First-principles data

tetragonal Pt₄Fe₂MoCu (#123), +0.75% isotropic strain within the (001) plane / HSE06 hybrid DFT / density of states within about 0.2 eV of the Fermi level: 0.393 states/eV per atom / spin polarisation near the Fermi level: -20.59 % / largest spin moment on one atom: 3.548 μB / energy relative to the unstrained cell: 2.018 meV/atom / mean in-plane stress, positive in tension: 2.692 GPa
InAl5SbAs5 (P3m1), at 2 GPa / HSE06 hybrid DFT / calculated smallest direct gap: 1.399 eV / median energy of the optical transitions: 5.138 eV
monoclinic As₂Te₃ / rev-vdW-DF2 / mean electron effective mass: 0.17 electron masses [expt.: electron mass = 0.36 m_e (300 K)]
coesite (SiO₂), ε_[001] = -0.8%, uniaxial / DFT (PBEsol) / hole mass (harmonic mean over directions): 3.430 m_e / energy relative to the unstrained cell: 0.352 meV/atom / uniaxial stress, positive in tension: -0.916 GPa
tetragonal PtPb₂O₂F₂ (#139) / SevenNet-l3i5 (machine-learned potential) / volume: 16.7 Å³ per atom
triclinic C₆Al₂Cl₁₀N₂Te₄ (#2) / rVV10 / lowest optical phonon at the zone centre (negative if imaginary): 18.33 cm⁻¹
Zn2NiO3 (P-3m1) / rigid-ion Morse (force field) (remark: without LO-TO splitting) / highest zone-center phonon frequency: 702 cm⁻¹
monoclinic InSc₆YN₈ (#12) / BLYP (remark: doubtful: it includes the strain energy of another functional's geometry) / formation energy: -1.81 eV per atom
TaPt2Cu (P4/mmm) / DFT (PBEsol) / formation energy: -0.49 eV per atom
cubic CdRhIrTi (#216) / PET-MAD-S 1.6 (machine-learned potential) / lowest optical phonon at the zone centre (negative if imaginary): 152.1 cm⁻¹
monoclinic In₂F₃ (#12) / HSE06 hybrid DFT / calculated smallest direct gap: 2.872 eV
monoclinic HgMnF₂ (#12), +2% isotropic strain within the (001) plane / DFT (PBEsol) / lattice constant a: 15.41 Å / lattice constant b: 3.366 Å / lattice constant c: 5.880 Å / density: 6.459 g/cm³ / mean distance to the nearest neighbour: 2.452 Å / shortest distance from Hg to its first shell of neighbours: 3.366 Å
Ac2HfN2S2 (I4/mmm), -1.5% uniaxial strain along [001] / DD-r²SCANH / calculated smallest direct gap: 2.177 eV
rhombohedral TaLaSn₂O₆ (#148) / MS2 / calculated smallest direct gap: 2.724 eV
orthorhombic ZnFe₅ (#65) / HISS (remark: doubtful: it relaxed to a cell whose proportions differ from the given one's by over 8%) / density of states within about 0.2 eV of the Fermi level: 0.303 states/eV per atom / spin polarisation near the Fermi level: -25.97 % / largest spin moment on one atom: 3.247 μB
Cu2BiInSe4 (I-42m) / DFT (PBEsol) / volume: 25.6 Å³ per atom
tetragonal GaBa₅ (#123) / HSE06 hybrid DFT (remark: doubtful: it includes the strain energy of another functional's geometry) / formation energy: -0.11 eV per atom
monoclinic CdI₃ (#5), +0.8% isotropic strain within the (100) plane / DFT (PBEsol) / hole mass (harmonic mean over directions): 1.299 m_e / median energy of the optical transitions: 4.602 eV / energy relative to the unstrained cell: 0.115 meV/atom / mean in-plane stress, positive in tension: 0.094 GPa
AgNa2Cl3 (P-3m1), on the lattice of KNa2Cl3 / DFT-LDA / shear modulus (Hill average): 10.07 GPa / Young's modulus (Hill average): 26.06 GPa / elastic constant C11: 35.22 GPa / elastic constant C12: 14.74 GPa / elastic constant C13: 13.78 GPa
triclinic Cu₁₃Pd₂ (#2), +1.5% isotropic strain within the (001) plane / PET-OMat-S (machine-learned potential) / volume: 12.5 Å³ per atom
monoclinic Ge₂Bi₂Te₅ (#8), +1.6% biaxial (100) strain at constant perpendicular cell length / TASK / calculated smallest direct gap: 0.571 eV
tetragonal HoAgRb₂F₆ (#124) / SevenNet-0 (machine-learned potential) / volume: 20.1 Å³ per atom
orthorhombic Mn₆CrTi₅ (#71), ε_[010] = +1.5%, uniaxial / r2SCAN meta-GGA / volume: 12.7 Å³ per atom
tetragonal Al₄Ni₂PtCo (#107) / MS-B86bl / density of states within about 0.2 eV of the Fermi level: 0.597 states/eV per atom
rhombohedral AuLuO₂ (#166) / SevenNet-l3i5 (machine-learned potential) / volume: 15.9 Å³ per atom
trigonal Al₂TeO₆ (#162) / HSE06 hybrid DFT / calculated smallest direct gap: 3.760 eV
monoclinic Rb₂TeBr₂Cl₂I₂ (#12), ε_[010] = -1.5%, uniaxial / GW (G0W0@PBEsol) / calculated band gap: 3.30 eV
hexagonal In₃AgAu₃Pd₂ (#189) / r2SCAN meta-GGA / lattice constant a: 7.917 Å / lattice constant c: 3.014 Å / density: 12.75 g/cm³ / mean distance to the nearest neighbour: 2.831 Å / shortest distance from Ag to its first shell of neighbours: 2.795 Å / longest distance from Ag to its first shell of neighbours: 3.014 Å
cubic Ni₃Ti₅ (#229) / r2SCAN meta-GGA / bulk modulus: 150 GPa
ZrTi4Se10 (P-3m1), on the lattice of ZrTi4S10 / rVV10 / calculated band gap: 0.00 eV
tetragonal Al₃AuPr (#107) / PET-OMat-S (machine-learned potential) / formation energy: -0.65 eV per atom
tetragonal NiPd₄Mn₄ (#139) / DFT (PBEsol) / volume: 13.7 Å³ per atom